With BEEF-vdW on rev-vdW-DF2 geometries, we obtain for an ordered monolayer of the phosphonic acid C7H9O3P (R-PO(OH)2 → RPO3H* + ½ H2, R = benzyl) on clean Ta(110) single-crystal surface (5.21 molecules/nm², 2 per cell) (remark: not checked against measurements) a reaction energy per molecule relative to the uncoated surface and gas-phase molecules (negative = favorable) of -2.02 eV and a Φ_bare of 5.01 eV. With r²SCAN+rVV10 on rev-vdW-DF2 geometries, we obtain for an ordered monolayer of the carboxylic acid C19H38O2 (R-COOH → RCOO* + H*, R = octadecyl, H* on a surface anion) on clean rutile TiO2(110) (3.49 molecules/nm², 2 per cell) (remark: not checked against measurements; sensitive to the slab's thickness) a reaction energy per molecule relative to the uncoated surface and gas-phase molecules (negative = favorable) of -3.22 eV. Calculations on an ordered monolayer of the sulfonic acid C12H26O3S (R-SO3H → RSO3* + H*, R = dodecyl, H* on a surface anion) on clean rutile GeO2(110) (4.2 molecules/nm², 3 per cell) with BEEF-vdW on rev-vdW-DF2 geometries (remark: not checked against measurements; sensitive to the slab's thickness; not every molecule is bonded to the surface) yield a reaction energy per molecule relative to the uncoated surface and gas-phase molecules (negative = favorable) of -2.04 eV. With optB88-vdW on rev-vdW-DF2 geometries, we obtain for an ordered monolayer of the amine C8H19N (R-NH2 → RNH2*, R = octyl) on clean Cu(110) single-crystal surface (3.72 molecules/nm², 1 per cell) (remark: not checked against measurements; a thicker slab binds a little more weakly) a reaction energy per molecule relative to the uncoated surface and gas-phase molecules (negative = favorable) of -1.73 eV. With rev-vdW-DF2, we obtain for an ordered monolayer of the thiol C10H5F17S (R-SH → RS* + ½ H2, R = 1H,1H,2H,2H-perfluorodecyl) on clean Al(111) single-crystal surface (2.42 molecules/nm², 1 per cell) (remark: not checked against measurements; a thicker slab binds a little more weakly) a reaction energy per molecule relative to the uncoated surface and gas-phase molecules (negative = favorable) of -1.86 eV and a reaction energy per unit area relative to the uncoated surface and gas-phase molecules (negative = favorable) of -4.5 eV/nm². Calculations on an ordered monolayer of the sulfonic acid C6H6O3S (R-SO3H → RSO3* + H*, R = phenyl, H* on a surface anion) on uncovered (10-10) surface of hexagonal wurtzite-type ZnO (2.98 molecules/nm², 1 per cell) with r²SCAN+rVV10 on rev-vdW-DF2 geometries (remark: not checked against measurements) yield a reaction energy per molecule relative to the uncoated surface and gas-phase molecules (negative = favorable) of -3.23 eV. Calculations on an ordered monolayer of the carboxylic acid C19H38O2 (R-COOH → RCOO* + H*, R = octadecyl, H* on a surface anion) on bare Ga2O3(010) in its β phase (4.37 molecules/nm², 3 per cell) with BEEF-vdW on rev-vdW-DF2 geometries (remark: not checked against measurements; the uncoated surface has a lower, rebuilt form) yield a reaction energy per molecule relative to the uncoated surface and gas-phase molecules (negative = favorable) of -3.31 eV. With rev-vdW-DF2, we obtain for an ordered monolayer of the phosphonic acid C6H7O3P (R-PO(OH)2 → RPO3H* + H*, R = phenyl, H* on a surface anion) on bare MgO(100) (3.25 molecules per nm², 2 per cell) (remark: not checked against measurements) a reaction energy per molecule relative to the uncoated surface and gas-phase molecules (negative = favorable) of -2.50 eV and a reaction energy per unit area relative to the uncoated surface and gas-phase molecules (negative = favorable) of -8.1 eV/nm².